First-principles data

Crystal & Symmetry & Method & Remark & Mean distance from Pb to its 4 nearest neighbours [Å] \\
\hline
silver plumbite & #15 & PBEsol & - & 2.337 \\
BaMn2PbGe & Cmcm & PBEsol & not the ground state & 2.731 \\